Calculated properties

According to r2SCAN meta-GGA, Y2Cu3Ga intermetallic [Imm2] has an electrons per atom (filled shells, Y 4d) of 2.1, a band centre from the Fermi level (filled shells, Y 4d) of -2.20 eV, an electrons per atom (filled shells, Cu 3d) of 9.7, a band centre from the Fermi level (filled shells, Cu 3d) of -3.30 eV, an electrons per atom (filled shells, Ga 4s) of 1.3 and a band centre from the Fermi level (filled shells, Ga 4s) of -6.62 eV.
According to r2SCAN meta-GGA, TaNb6Bi intermetallic [Pm-3] has an electrons per atom (filled shells, Bi 6p) of 3.3 and a band centre from the Fermi level (filled shells, Bi 6p) of -4.26 eV.
At the r2SCAN meta-GGA level, Hf2Al intermetallic [P6_3/mmc] shows an electrons per atom (filled shells, Hf 5d) of 3.1, a band centre from the Fermi level (filled shells, Hf 5d) of -1.67 eV, an electrons per atom (filled shells, Al 3p) of 2.4 and a band centre from the Fermi level (filled shells, Al 3p) of -2.39 eV.
At the r2SCAN meta-GGA level, scandium manganese phosphide (ScMn3P2) [C2/m] shows an electrons per atom (filled shells, Sc 3d) of 2.0, a band centre from the Fermi level (filled shells, Sc 3d) of -2.50 eV, an electrons per atom (filled shells, Mn 3d) of 5.9, a band centre from the Fermi level (filled shells, Mn 3d) of -2.41 eV, an electrons per atom (filled shells, P 3p) of 3.9 and a band centre from the Fermi level (filled shells, P 3p) of -4.86 eV.